DFT results

compound  space group  system  theory  result
Sn2Ag3Au7  No. 10  substitutional Bi impurity at the Sn site (BiSn), 1 of 4 replaced  DFT (r2SCAN)  electronic DOS in a window of about ±0.4 eV centered on the Fermi energy 0.344 states/eV per atom
Cu4CsS3  No. 123  -  r2SCAN+SOC  electronic DOS in a window of about ±0.4 eV centered on the Fermi energy 0.510 states/eV per atom
Sc5PBi4  Immm  -  DFT (r2SCAN)  electronic DOS in a window of about ±0.4 eV centered on the Fermi energy 0.205 states/eV per atom
IrLi6KO6  No. 166  -  DFT (r2SCAN)  electronic DOS in a window of about ±0.4 eV centered on the Fermi energy 0.237 states/eV per atom; spin polarization near the Fermi level -96.58 %; highest spin moment of any atom 1.030 Bohr magnetons
TiZrHf2N4  No. 156  substitutional C impurity at the N site (CN) (next to 6 Hf), 1 of 16 replaced  DFT (PBEsol)  electronic DOS in a window of about ±0.4 eV centered on the Fermi energy 0.276 states/eV per atom
MoWTaP3  No. 146  neutral W vacancy (VW), 24-atom host supercell  DFT (PBEsol)  electronic DOS in a window of about ±0.4 eV centered on the Fermi energy 0.349 states/eV per atom
In4Ba9  No. 2  neutral In vacancy (VIn), 26-atom host supercell  hybrid DFT (HSE06)  electronic DOS in a window of about ±0.4 eV centered on the Fermi energy 0.938 states/eV per atom
Mo3TaGe4Si4  No. 6  -  OFR2  electronic DOS in a window of about ±0.4 eV centered on the Fermi energy 0.215 states/eV per atom
Rh2Ga2Ge  P-3m1  Si substituting for Ga, 1 in 12  DFT (r2SCAN)  electronic DOS in a window of about ±0.4 eV centered on the Fermi energy 0.434 states/eV per atom
MgCo2P2  I4/mmm  Ca substituting for Mg, 1 in 5  DFT (PBEsol)  electronic DOS in a window of about ±0.4 eV centered on the Fermi energy 0.609 states/eV per atom
AlW4NbN6  No. 156  -  DFT (r2SCAN)  electronic DOS in a window of about ±0.4 eV centered on the Fermi energy 0.580 states/eV per atom
GaZnMn2  No. 123  -  DFT (PBEsol)  electronic DOS in a window of about ±0.4 eV centered on the Fermi energy 0.578 states/eV per atom; spin polarization near the Fermi level -27.42 %; highest spin moment of any atom 2.642 Bohr magnetons
AuNb2Ta3  No. 65  -  r2SCAN+SOC  electronic DOS in a window of about ±0.4 eV centered on the Fermi energy 0.826 states/eV per atom; excess enthalpy over a mechanical mixture of Cmmm Nb5Au and Cmmm Ta5Au -16.11 meV per atom
BiInNi2  No. 187  neutral In-on-Bi antisite (InBi) (site 1 of 2), 36-atom host supercell  hybrid DFT (HSE06)  electronic DOS in a window of about ±0.4 eV centered on the Fermi energy 0.405 states/eV per atom
SnBaS3  No. 221  -  DFT (PBEsol)  electronic DOS in a window of about ±0.4 eV centered on the Fermi energy 0.428 states/eV per atom
NiIr3  No. 123  neutral Ni-on-Ir antisite (NiIr) (next to 12 Ir), 32-atom host supercell  DFT (r2SCAN)  electronic DOS in a window of about ±0.4 eV centered on the Fermi energy 1.105 states/eV per atom
Zr2Ti3NbN6  P3m1  Hf substituting for Zr (site 1 of 2), 1 in 8  DFT (r2SCAN)  electronic DOS in a window of about ±0.4 eV centered on the Fermi energy 0.391 states/eV per atom
Be12Mo  I4/mmm  neutral Be vacancy (14-fold site), 52-atom cell  HISS  electronic DOS in a window of about ±0.4 eV centered on the Fermi energy 0.116 states/eV per atom
NiTa3  No. 223  -  DFT-LDA  electronic DOS in a window of about ±0.4 eV centered on the Fermi energy 1.027 states/eV per atom
Rh2FeS4  No. 141  neutral C interstitial (C(i)), 28-atom host supercell  hybrid DFT (HSE06)  electronic DOS in a window of about ±0.4 eV centered on the Fermi energy 0.369 states/eV per atom
Ir2Mg4GeSi  No. 187  substitutional As impurity at the Ge site (AsGe), 1 of 4 replaced  DFT-LDA  electronic DOS in a window of about ±0.4 eV centered on the Fermi energy 0.236 states/eV per atom
W5GeSi9  No. 107  substitutional Nb impurity at the W site (NbW) (site 1 of 5), Nb doping level: 5%  TM  electronic DOS in a window of about ±0.4 eV centered on the Fermi energy 0.159 states/eV per atom
VHf3C2As2  No. 156  neutral As vacancy (Vac(As)) (next to 6 Hf), 32-atom host supercell  DFT (r2SCAN)  electronic DOS in a window of about ±0.4 eV centered on the Fermi energy 0.399 states/eV per atom
Fe9HfSc2  No. 166  neutral Fe vacancy (VFe) (site 2 of 3), 36-atom host supercell  optPBE-vdW  electronic DOS in a window of about ±0.4 eV centered on the Fermi energy 1.061 states/eV per atom; spin polarization near the Fermi level -5.71 %; total spin moment per cell 34.38 Bohr magnetons; highest spin moment of any atom 1.703 Bohr magnetons